Al5As4GaSb2 [Pmm2] was studied in DFT-PBE, where its hole mass (harmonic mean over directions) equals 0.199 m_e and its energy of mixing from GaAl5As6 and GaAl5Sb6 in the Pmm2 structure equals 16.13 meV/atom.
Within rev-vdW-DF2, PbHg2Zn3Se6 (lead mercury zinc selenide) [Cm] (remark: doubtful) is found to have a hole mass (harmonic mean over directions) of 0.584 m_e.
ordered YIn0.5Ga0.5AlN3 [P1] was studied in DFT-r2SCAN, where its hole mass (harmonic mean over directions) equals 1.472 m_e and its energy of mixing from YGaAlN3 and YInAlN3 in the Cm structure equals -2.024 meV/atom.
ordered Mg0.5Zn0.5Se [R-3m] was studied in r²SCAN+rVV10 (remark: doubtful), where its hole mass (harmonic mean over directions) equals 0.560 m_e.
Within DFT-r2SCAN, Ge2HfO8Sn [I-4] (remark: doubtful) is found to have a hole mass (harmonic mean over directions) of 1.303 m_e.
Within DFT-PBE, BrCaCl5Rb2Sn [Amm2] is found to have a hole mass (harmonic mean over directions) of 0.444 m_e.
Within DFT-PBE, Cs3K3ZnSe4 [P63mc] (remark: doubtful) is found to have a hole mass (harmonic mean over directions) of 1.381 m_e.
Within DFT (LDA), ordered W0.5Mo0.5O3 [Pm] (remark: doubtful) is found to have a hole mass (harmonic mean over directions) of 1.730 m_e.